Relaxed structures from a DFT study of a P vacancy near the interface of pseudomorphic In0.5Ga0.5As on InP(001)

They can include metastable forms and reference structures, such as a clean host or a free molecule. Learned potentials proposed many of the starting structures, and made any amorphous part.

A periodic cell (As56Ga24In72P39, charge -2, net moment 1 μB), relaxed in HSE06:
191
Lattice="11.8138 0 0 0 11.8138 0 0 0 35.5036" pbc="T T T"
As 4.372 1.563 0.72
As 10.287 1.559 0.721
As 1.526 4.32 0.705
As 7.442 4.339 0.718
As 4.366 7.466 0.724
As 10.296 7.471 0.726
As 7.436 10.241 0.716
As 1.539 10.258 0.708
Ga 8.861 2.949 2.189
Ga 2.952 2.953 2.188
In 0.007 5.893 2.151
In 5.908 5.905 2.153
Ga 2.949 8.864 2.188
Ga 8.861 8.855 2.189
In 0.003 11.806 2.155
In 5.908 11.809 2.152
As 1.597 1.457 3.655
As 7.503 1.456 3.654
As 4.31 4.446 3.654
As 10.217 4.444 3.655
As 1.597 7.362 3.653
As 7.503 7.364 3.655
As 4.31 10.353 3.655
As 10.216 10.351 3.655
Ga 2.954 -0.001 5.134
In 0 2.951 5.107
In 5.906 2.951 5.106
Ga 2.955 5.907 5.134
Ga 8.861 5.904 5.134
In 5.906 8.859 5.107
In 11.812 8.855 5.106
Ga 8.86 11.811 5.134
As 4.322 1.478 6.601
As 10.229 1.477 6.601
As 1.584 4.428 6.6
As 7.49 4.427 6.6
As 4.323 7.385 6.602
As 10.228 7.383 6.602
As 1.583 10.333 6.599
As 7.49 10.334 6.601
In 5.906 0 8.08
Ga 2.952 2.953 8.065
Ga 8.86 2.953 8.065
In 0 5.906 8.08
In 5.907 5.906 8.08
Ga 2.953 8.86 8.065
Ga 8.859 8.86 8.066
In 0 11.812 8.079
As 1.59 1.484 9.548
As 7.497 1.484 9.548
As 4.314 4.424 9.548
As 10.221 4.424 9.548
As 1.59 7.391 9.548
As 7.497 7.391 9.548
As 4.314 10.331 9.548
As 10.221 10.33 9.548
Ga 2.952 0.001 11.015
Ga 8.859 0.001 11.015
In -0.001 2.955 11.034
In 5.906 2.954 11.032
Ga 2.952 5.908 11.015
Ga 8.859 5.908 11.015
In 0 8.862 11.033
In 5.906 8.862 11.033
As 4.321 1.463 12.494
As 10.227 1.463 12.494
As 1.582 4.449 12.496
As 7.489 4.448 12.494
As 4.322 7.369 12.494
As 10.227 7.371 12.494
As 1.583 10.354 12.496
As 7.489 10.355 12.495
Ga 2.952 2.955 13.946
Ga 8.858 2.956 13.946
Ga 2.953 8.861 13.947
Ga 8.859 8.864 13.946
In 5.905 0.003 14.007
In 11.812 0.003 14.005
In 5.905 5.909 14.006
In 11.811 5.913 14.007
As 1.595 1.512 15.44
As 7.501 1.513 15.442
As 4.308 4.401 15.441
As 10.214 4.402 15.44
As 1.594 7.421 15.443
As 7.502 7.419 15.44
As 4.308 10.308 15.441
As 10.215 10.309 15.441
Ga 2.95 0.001 16.89
Ga 8.859 0.005 16.891
Ga 2.946 5.905 16.891
Ga 8.858 5.912 16.89
In 0 2.962 16.959
In 5.905 2.958 16.964
In 0.004 8.875 16.965
In 5.906 8.864 16.961
As 4.361 1.383 18.376
As 10.276 1.388 18.375
As 1.544 4.519 18.386
As 7.442 4.535 18.38
As 4.353 7.297 18.369
As 10.284 7.287 18.369
As 7.449 10.436 18.377
As 1.533 10.455 18.391
In 8.879 8.866 19.946
In 0.007 0.042 20.026
In 2.942 2.931 19.978
In 8.867 2.964 19.951
In 0.009 5.915 20.002
In 5.883 5.913 19.994
In 2.941 8.863 19.96
In 5.897 11.813 19.996
P 7.375 1.503 21.422
P 4.416 4.411 21.438
P 10.359 4.408 21.436
P 1.469 7.41 21.448
P 7.374 7.413 21.401
P 4.417 10.329 21.438
P 10.361 10.325 21.433
P 1.468 1.513 21.513
In 8.874 0.017 22.895
In 5.891 2.947 22.934
In 2.938 5.899 22.95
In 8.854 5.912 22.879
In 5.907 8.867 22.921
In 0.031 3.043 23.037
In 0.014 8.883 22.98
In 2.915 11.749 22.993
P 4.476 7.355 24.345
P 10.278 7.408 24.337
P 4.385 1.5 24.387
P 10.37 1.452 24.383
P 7.418 4.403 24.353
P 7.359 10.388 24.352
P 1.402 4.615 24.534
P 1.562 10.189 24.518
In 5.932 5.875 25.82
In 8.835 8.898 25.815
In 0.034 11.75 25.849
In 5.868 0.013 25.858
In 8.896 2.945 25.857
In 2.921 3.028 25.859
In 0.001 6.341 26.145
In 2.924 8.437 26.142
P 1.477 1.476 27.301
P 7.384 1.476 27.304
P 4.395 4.506 27.325
P 10.35 4.47 27.274
P 7.386 7.384 27.297
P 4.423 10.292 27.269
P 10.38 10.266 27.316
In 2.914 6.38 28.487
In 0.028 8.373 28.46
In 0.033 3.026 28.747
In 5.856 2.957 28.746
In 2.925 11.733 28.741
In 8.913 11.806 28.746
In 8.835 5.862 28.772
In 5.936 8.901 28.768
P 1.57 4.588 30.078
P 1.398 10.143 30.061
P 4.384 1.458 30.208
P 10.379 1.497 30.21
P 7.362 4.381 30.245
P 7.422 10.363 30.244
P 10.282 7.349 30.256
P 4.49 7.425 30.261
In 2.918 3.019 31.608
In 0.019 5.882 31.623
In 0.036 11.724 31.564
In 5.894 0.012 31.662
In 8.879 2.93 31.7
In 5.914 5.899 31.684
In 2.939 8.873 31.653
In 8.86 8.857 31.717
P 1.471 1.443 33.085
P 7.378 1.451 33.175
P 4.42 4.439 33.161
P 10.362 4.439 33.162
P 1.472 7.359 33.151
P 7.382 7.356 33.195
P 4.421 10.359 33.159
P 10.363 10.36 33.16
In 2.947 0.024 34.622
In 0.009 2.913 34.573
In 5.9 2.954 34.604
In 2.944 5.906 34.643
In 0.012 8.853 34.599
In 5.888 8.857 34.604
In 8.87 11.804 34.65
In 8.883 5.899 34.655

A periodic cell (As56Ga24In72P39, charge -3), relaxed in HSE06:
191
Lattice="11.8138 0 0 0 11.8138 0 0 0 35.5036" pbc="T T T"
As 4.402 1.534 0.735
As 10.309 1.531 0.722
As 1.557 4.302 0.71
As 7.47 4.313 0.736
As 4.412 7.45 0.712
As 10.328 7.448 0.733
As 1.557 10.203 0.732
As 7.476 10.218 0.722
In 0.028 11.782 2.149
Ga 2.977 2.931 2.189
Ga 8.889 2.921 2.192
In 0.035 5.871 2.152
In 5.929 5.883 2.151
Ga 2.986 8.827 2.189
Ga 8.893 8.833 2.189
In 5.94 11.782 2.153
As 1.614 1.439 3.657
As 7.523 1.437 3.663
As 4.327 4.432 3.66
As 10.237 4.428 3.66
As 1.621 7.339 3.662
As 7.523 7.347 3.658
As 4.331 10.335 3.66
As 10.238 10.337 3.662
In 0.017 2.934 5.106
In 5.923 2.936 5.104
Ga 2.971 5.89 5.14
Ga 8.876 5.891 5.132
In 0.02 8.839 5.102
In 5.925 8.842 5.106
Ga 2.971 11.799 5.132
Ga 8.878 11.797 5.137
As 4.33 1.473 6.604
As 10.237 1.472 6.605
As 1.591 4.419 6.605
As 7.498 4.42 6.602
As 4.331 7.379 6.606
As 10.237 7.378 6.603
As 1.592 10.326 6.601
As 7.498 10.327 6.604
Ga 2.957 2.949 8.066
Ga 8.864 2.95 8.065
In 0.004 5.9 8.079
In 5.912 5.9 8.079
Ga 2.959 8.857 8.065
Ga 8.865 8.856 8.064
In 0.006 11.807 8.078
In 5.912 11.808 8.078
As 1.586 1.488 9.547
As 7.493 1.488 9.547
As 4.31 4.428 9.549
As 10.217 4.428 9.549
As 1.587 7.395 9.546
As 7.493 7.395 9.547
As 4.311 10.336 9.549
As 10.218 10.335 9.547
Ga 2.946 0.01 11.012
Ga 8.853 0.008 11.014
In 5.9 2.959 11.03
In 11.807 2.959 11.032
Ga 2.945 5.916 11.014
Ga 8.851 5.915 11.012
In 5.9 8.866 11.032
In 11.806 8.866 11.03
As 4.306 1.478 12.491
As 10.213 1.477 12.493
As 1.567 4.463 12.492
As 7.474 4.463 12.489
As 4.305 7.385 12.494
As 10.211 7.385 12.489
As 1.567 10.372 12.488
As 7.475 10.369 12.492
Ga 2.935 2.974 13.944
Ga 8.84 2.974 13.942
Ga 2.93 8.884 13.941
Ga 8.841 8.879 13.944
In 5.887 0.019 14.003
In 11.796 0.018 14.005
In 5.888 5.924 14.004
In 11.791 5.928 14.003
As 1.57 1.536 15.435
As 7.474 1.539 15.433
As 4.281 4.426 15.436
As 10.186 4.426 15.434
As 7.476 7.442 15.435
As 1.56 7.454 15.43
As 4.28 10.335 15.434
As 10.191 10.33 15.436
Ga 2.924 0.032 16.891
Ga 8.83 0.03 16.881
Ga 2.914 5.946 16.873
Ga 8.828 5.936 16.891
In 5.877 2.983 16.961
In 11.785 2.986 16.955
In 5.874 8.889 16.955
In 11.78 8.894 16.972
As 4.326 1.423 18.377
As 10.236 1.418 18.361
As 1.496 4.579 18.357
As 7.404 4.567 18.376
As 4.315 7.329 18.358
As 10.229 7.323 18.378
As 1.503 10.479 18.378
As 7.407 10.473 18.36
In 2.908 3.018 19.948
In 5.868 0.033 19.996
In 11.779 0.063 20.005
In 8.827 2.992 19.951
In 5.841 5.95 19.993
In 11.774 5.949 20.008
In 2.911 8.9 19.964
In 8.798 8.896 19.959
P 7.331 1.543 21.423
P 1.411 1.6 21.427
P 4.376 4.468 21.447
P 10.293 4.453 21.433
P 1.435 7.439 21.437
P 7.275 7.465 21.425
P 4.391 10.367 21.434
P 10.301 10.358 21.402
In 8.824 0.036 22.896
In 2.898 0.083 22.887
In 5.857 3.002 22.948
In 8.776 5.961 22.883
In 11.765 8.909 22.946
In 11.783 3.059 23.007
In 2.901 5.959 22.981
In 5.803 8.891 23.005
P 10.254 7.406 24.311
P 1.453 10.418 24.316
P 4.375 1.533 24.389
P 10.293 1.507 24.366
P 7.326 4.486 24.387
P 7.35 10.384 24.365
P 1.387 4.573 24.49
P 4.294 7.469 24.487
In 5.887 0.047 25.86
In 2.9 3.034 25.892
In 8.814 2.972 25.859
In 5.829 5.959 25.891
In 8.886 8.927 25.851
In 11.748 11.788 25.852
In 11.756 6.183 26.068
In 2.682 8.906 26.071
P 1.48 1.443 27.3
P 7.382 1.477 27.33
P 10.322 4.391 27.29
P 7.416 7.38 27.299
P 4.47 10.354 27.291
P 4.326 4.537 27.397
P 10.502 10.173 27.351
In 0.8 8.048 28.104
In 8.958 11.717 28.686
In 0.009 2.934 28.759
In 5.873 2.987 28.767
In 8.932 5.909 28.792
In 5.929 8.854 28.758
In 2.952 11.742 28.793
In 2.763 6.103 28.892
P 10.55 7.423 30.051
P 1.45 10.111 30.05
P 4.453 1.443 30.243
P 10.371 1.41 30.223
P 7.43 4.394 30.241
P 7.461 10.294 30.223
P 1.511 4.322 30.3
P 4.532 7.365 30.302
In 11.806 5.878 31.613
In 9.008 8.769 31.587
In 2.983 8.871 31.647
In 0.09 11.665 31.552
In 2.979 2.871 31.747
In 8.907 2.896 31.687
In 5.99 5.877 31.711
In 5.965 11.769 31.652
P 1.509 7.325 33.14
P 10.393 10.309 33.143
P 1.485 1.341 33.168
P 7.415 1.419 33.181
P 4.475 4.412 33.188
P 10.376 4.408 33.174
P 7.49 7.345 33.169
P 4.482 10.327 33.175
In 0.038 2.89 34.578
In 5.942 2.917 34.617
In 2.977 5.885 34.636
In 0.045 8.815 34.578
In 5.969 8.821 34.578
In 8.914 11.761 34.628
In 8.915 5.866 34.664
In 2.994 11.76 34.663

A periodic cell (As56Ga24In72P39, charge -3), relaxed in HSE06:
191
Lattice="11.8138 0 0 0 11.8138 0 0 0 35.5036" pbc="T T T"
As 4.377 1.571 0.736
As 10.282 1.559 0.736
As 1.531 4.331 0.717
As 7.439 4.337 0.732
As 4.362 7.467 0.734
As 10.298 7.477 0.736
As 7.44 10.246 0.73
As 1.535 10.252 0.72
In 5.909 -0.001 2.158
Ga 8.859 2.949 2.198
Ga 2.953 2.959 2.195
In 0.01 5.901 2.156
In 5.905 5.906 2.155
Ga 2.945 8.861 2.194
Ga 8.864 8.859 2.195
In 0.002 11.806 2.158
As 1.597 1.458 3.66
As 7.503 1.456 3.667
As 10.218 4.448 3.66
As 4.31 4.451 3.665
As 1.597 7.364 3.668
As 7.503 7.364 3.66
As 4.309 10.355 3.66
As 10.218 10.353 3.666
Ga 2.953 0 5.136
In 0 2.953 5.108
In 5.905 2.953 5.11
Ga 2.954 5.908 5.141
Ga 8.861 5.906 5.136
In 5.906 8.86 5.107
In 11.812 8.857 5.112
Ga 8.86 11.812 5.14
As 4.322 1.479 6.605
As 10.23 1.479 6.605
As 1.583 4.427 6.605
As 7.491 4.428 6.604
As 4.324 7.388 6.607
As 10.227 7.384 6.607
As 1.584 10.335 6.604
As 7.49 10.334 6.605
In 0 0 8.081
In 5.906 0 8.081
Ga 2.952 2.953 8.067
Ga 8.86 2.954 8.067
In -0.001 5.906 8.082
In 5.907 5.907 8.081
Ga 2.953 8.862 8.068
Ga 8.858 8.86 8.067
As 1.59 1.484 9.548
As 7.497 1.484 9.547
As 4.314 4.423 9.546
As 10.221 4.424 9.549
As 1.591 7.391 9.547
As 7.497 7.391 9.548
As 4.315 10.331 9.549
As 10.221 10.331 9.546
Ga 2.952 0.001 11.014
Ga 8.86 0 11.013
In -0.001 2.954 11.033
In 5.905 2.954 11.032
Ga 2.953 5.907 11.013
Ga 8.858 5.908 11.014
In 5.907 8.861 11.032
In 11.813 8.862 11.031
As 4.321 1.462 12.49
As 10.229 1.461 12.49
As 1.583 4.448 12.491
As 7.489 4.448 12.49
As 4.323 7.367 12.489
As 10.226 7.37 12.489
As 1.583 10.355 12.49
As 7.49 10.355 12.491
Ga 2.952 2.954 13.944
Ga 8.859 2.955 13.94
Ga 2.953 8.859 13.939
Ga 8.859 8.862 13.944
In 5.905 0.002 14.003
In 11.812 0.001 14.005
In 5.905 5.908 14.006
In 11.811 5.911 14.001
As 1.595 1.511 15.434
As 7.501 1.513 15.43
As 4.307 4.399 15.434
As 10.215 4.4 15.428
As 1.594 7.42 15.429
As 7.502 7.418 15.434
As 4.308 10.303 15.429
As 10.217 10.305 15.435
Ga 8.858 0.004 16.882
Ga 2.943 5.907 16.884
Ga 8.861 5.908 16.883
Ga 2.951 11.809 16.883
In 0 2.962 16.956
In 5.906 2.955 16.958
In 0.007 8.867 16.96
In 5.904 8.863 16.959
As 4.365 1.375 18.36
As 10.271 1.388 18.36
As 1.54 4.525 18.373
As 7.446 4.531 18.365
As 4.349 7.296 18.358
As 10.287 7.28 18.358
As 1.539 10.445 18.377
As 7.446 10.439 18.363
In 8.876 8.863 19.933
In 0.004 0.033 20.005
In 2.945 2.931 19.957
In 8.864 2.959 19.952
In 0.005 5.91 20.01
In 5.886 5.911 19.981
In 2.945 8.861 19.967
In 5.9 11.812 19.997
P 7.375 1.5 21.422
P 4.436 4.39 21.408
P 10.35 4.4 21.433
P 1.468 7.407 21.441
P 7.372 7.412 21.376
P 4.426 10.33 21.435
P 10.344 10.337 21.407
P 1.467 1.507 21.466
In 8.868 0.012 22.913
In 2.957 5.873 22.922
In 8.836 5.911 22.88
In 5.923 8.864 22.924
In 5.899 2.945 22.95
In 0.03 3.006 23.014
In 11.808 8.898 22.956
In 2.916 11.775 22.975
P 4.483 7.344 24.306
P 10.27 7.41 24.301
P 10.362 1.449 24.393
P 4.394 1.496 24.395
P 7.409 4.409 24.373
P 7.368 10.378 24.374
P 1.416 4.565 24.465
P 1.546 10.228 24.457
In 5.895 5.882 25.838
In 8.873 8.887 25.835
In 2.926 3.039 25.863
In 8.917 2.97 25.887
In 0.027 11.733 25.859
In 5.849 11.8 25.889
In 0.165 6.441 26.039
In 2.771 8.337 26.038
P 10.419 4.537 27.221
P 4.353 10.229 27.221
P 1.476 1.477 27.299
P 7.383 1.477 27.308
P 7.384 7.384 27.294
P 4.319 4.572 27.367
P 10.455 10.196 27.363
In 2.759 6.485 28.618
In 0.196 8.267 28.596
In 0.023 3.043 28.727
In 5.832 2.987 28.725
In 8.869 5.868 28.742
In 5.901 8.899 28.741
In 2.934 11.722 28.726
In 8.938 11.777 28.724
P 1.552 4.545 30.139
P 1.414 10.197 30.129
P 4.388 1.46 30.201
P 10.373 1.501 30.201
P 7.37 4.394 30.224
P 7.412 10.355 30.225
P 10.266 7.343 30.291
P 4.503 7.438 30.298
In 5.902 0.015 31.645
In 2.918 2.991 31.627
In 11.811 5.865 31.646
In 0.036 11.763 31.587
In 8.87 2.933 31.68
In 5.932 5.901 31.683
In 2.959 8.9 31.679
In 8.841 8.859 31.716
P 1.47 1.448 33.133
P 7.379 1.454 33.175
P 4.428 4.438 33.163
P 10.342 4.427 33.187
P 1.472 7.362 33.155
P 7.38 7.357 33.22
P 4.441 10.38 33.186
P 10.353 10.368 33.163
In 2.951 0.023 34.644
In 0.004 2.922 34.595
In 5.902 2.956 34.602
In 2.947 5.907 34.634
In 0.008 8.857 34.59
In 5.891 8.86 34.617
In 8.868 11.808 34.649
In 8.88 5.901 34.669

A periodic cell (As56Ga24In72P39, charge -2, net moment 1 μB), relaxed in HSE06:
191
Lattice="11.8138 0 0 0 11.8138 0 0 0 35.5036" pbc="T T T"
As 4.372 1.564 0.717
As 10.284 1.57 0.717
As 7.436 4.346 0.721
As 1.533 4.354 0.725
As 4.39 7.481 0.707
As 10.266 7.467 0.706
As 1.528 10.238 0.726
As 7.439 10.245 0.72
In 0.001 0.002 2.153
In 5.906 0.001 2.152
Ga 2.952 2.955 2.189
Ga 8.86 2.955 2.188
In 5.903 5.911 2.154
In 11.805 5.914 2.152
Ga 2.961 8.856 2.188
Ga 8.863 8.86 2.189
As 1.597 1.461 3.656
As 7.503 1.46 3.654
As 4.309 4.449 3.655
As 10.216 4.449 3.655
As 1.597 7.366 3.653
As 7.504 7.367 3.655
As 4.311 10.356 3.655
As 10.218 10.356 3.654
Ga 2.954 0.001 5.134
Ga 8.86 0.001 5.133
In -0.001 2.955 5.107
In 5.907 2.954 5.107
Ga 2.95 5.906 5.134
Ga 8.86 5.908 5.135
In 0.003 8.863 5.106
In 5.907 8.862 5.107
As 4.323 1.48 6.601
As 10.229 1.48 6.601
As 1.583 4.429 6.602
As 7.49 4.43 6.601
As 4.322 7.386 6.599
As 10.231 7.387 6.6
As 1.585 10.337 6.602
As 7.491 10.336 6.601
In 0 0.002 8.08
In 5.907 0.001 8.08
Ga 2.953 2.954 8.066
Ga 8.86 2.955 8.066
In 0 5.909 8.08
In 5.906 5.909 8.08
Ga 2.954 8.862 8.065
Ga 8.861 8.861 8.065
As 1.591 1.485 9.548
As 7.498 1.485 9.548
As 4.315 4.425 9.548
As 10.222 4.425 9.548
As 1.591 7.392 9.548
As 7.498 7.392 9.548
As 4.316 10.332 9.548
As 10.222 10.331 9.548
Ga 2.953 0.002 11.015
Ga 8.86 0.002 11.015
In 0 2.955 11.033
In 5.907 2.955 11.033
Ga 2.954 5.909 11.015
Ga 8.861 5.909 11.016
In 0 8.861 11.033
In 5.906 8.862 11.033
As 4.323 1.463 12.495
As 10.229 1.463 12.495
As 1.585 4.447 12.494
As 7.491 4.447 12.494
As 4.321 7.37 12.496
As 10.231 7.369 12.496
As 1.583 10.355 12.494
As 7.491 10.355 12.494
Ga 2.954 2.956 13.946
Ga 8.86 2.956 13.947
Ga 2.95 8.864 13.947
Ga 8.86 8.862 13.946
In -0.001 0.001 14.006
In 5.907 0.002 14.006
In 0.003 5.907 14.007
In 5.907 5.909 14.006
As 1.597 1.511 15.44
As 7.503 1.511 15.442
As 4.311 4.4 15.441
As 10.218 4.4 15.441
As 1.597 7.419 15.443
As 7.504 7.418 15.44
As 4.309 10.308 15.44
As 10.216 10.307 15.441
Ga 2.953 0.002 16.889
Ga 8.86 0.001 16.891
Ga 2.961 5.914 16.891
Ga 8.863 5.911 16.89
In 0 2.954 16.961
In 5.906 2.956 16.963
In 5.903 8.86 16.96
In 11.805 8.856 16.964
As 4.362 1.386 18.378
As 10.275 1.378 18.378
As 1.534 4.542 18.368
As 7.449 4.533 18.375
As 4.381 7.283 18.387
As 10.258 7.294 18.389
As 1.544 10.424 18.369
As 7.444 10.431 18.375
In 2.952 2.977 19.947
In 8.866 2.964 19.952
In 0.002 5.92 20.003
In 5.938 5.919 20.024
In 2.951 8.852 19.958
In 8.827 8.854 19.98
In -0.001 11.795 19.993
In 5.901 11.808 19.995
P 1.468 1.502 21.4
P 7.377 1.5 21.422
P 4.441 4.429 21.435
P 10.336 4.429 21.438
P 1.47 7.408 21.448
P 4.443 10.301 21.436
P 10.339 10.299 21.436
P 7.376 7.407 21.513
In 2.953 0.007 22.879
In 5.918 2.97 22.934
In 11.81 2.952 22.92
In 2.969 5.924 22.945
In 8.848 11.801 22.898
In 8.935 5.944 22.998
In 5.829 8.83 23.032
In 11.798 8.848 22.982
P 1.51 4.386 24.341
P 1.455 10.4 24.338
P 4.464 1.441 24.352
P 10.292 1.501 24.354
P 7.363 4.477 24.387
P 7.412 10.307 24.386
P 10.498 7.298 24.526
P 4.259 7.458 24.524
In 11.779 0.026 25.817
In 2.988 2.929 25.817
In 8.85 2.994 25.859
In 5.836 5.942 25.855
In 8.929 8.828 25.854
In 5.917 11.777 25.859
In 0.432 5.927 26.142
In 2.523 8.846 26.136
P 1.475 1.478 27.297
P 7.382 1.478 27.304
P 10.383 4.444 27.27
P 4.355 4.472 27.321
P 7.381 7.385 27.301
P 4.386 10.327 27.27
P 10.414 10.296 27.32
In 2.47 5.941 28.481
In 0.486 8.824 28.474
In 5.9 3.007 28.745
In 8.938 5.94 28.744
In 5.829 8.831 28.743
In 8.867 11.761 28.744
In 2.996 0.029 28.77
In 11.77 2.928 28.77
P 4.249 7.306 30.071
P 10.51 7.478 30.069
P 4.462 1.515 30.245
P 10.293 1.454 30.243
P 7.407 4.469 30.208
P 7.367 10.288 30.207
P 1.443 4.365 30.262
P 1.52 10.389 30.259
In 5.828 5.942 31.569
In 11.794 5.925 31.621
In 8.937 8.825 31.602
In 11.809 0.004 31.681
In 2.955 2.949 31.72
In 8.842 2.97 31.697
In 2.973 8.845 31.657
In 5.924 11.8 31.663
P 7.376 7.363 33.085
P 1.468 1.455 33.196
P 7.377 1.457 33.175
P 4.442 4.47 33.161
P 10.335 4.469 33.16
P 1.471 7.363 33.151
P 4.443 10.343 33.161
P 10.335 10.34 33.16
In 5.902 2.962 34.604
In 11.811 2.975 34.606
In 2.95 5.919 34.645
In 8.827 5.915 34.62
In 0.003 8.85 34.597
In 5.939 8.853 34.575
In 8.866 11.806 34.65
In 2.954 11.794 34.654
